Computed values

compound	symmetry	case	functional	theoretical band gap [eV]
cubic ScZrRhCu	F-43m	pressure: 3 GPa	HSE06	0.00
monoclinic Ba6SSe3Te2	C2/m	-	HSE06	2.49